- substitutional C on an O site with added H near the amorphous Al$_2$O$_3$/amorphous In$_3$GaZn$_2$O$_8$ interface, a-In$_3$GaZn$_2$O$_8$ side of interface 1, d = 2.3 Å: HISS (remark: one site in one model; one charge is only metastable; the passivant doesn't stay bonded at the defect; includes a wider rearrangement of the stack; an unsure charge correction; its depth differs with its charge; the same calculation in HSE06 missed its lab check) (+5/+4) charge transition level above the a-In$_3$GaZn$_2$O$_8$ VBM 5.04 eV
- O vacancy with added N near the amorphous HfO$_2$/amorphous In$_3$GaZn$_2$O$_8$ interface, a-In$_3$GaZn$_2$O$_8$ side of interface 1, d = 2.9 Å: TASK (remark: one site in one model; the glass itself may hold the carrier; the passivant doesn't stay bonded at the defect; includes a wider rearrangement of the stack; its depth differs with its charge; the same calculation in HSE06 missed its lab check) (+5/+4) charge transition level above the a-In$_3$GaZn$_2$O$_8$ VBM 0.20 eV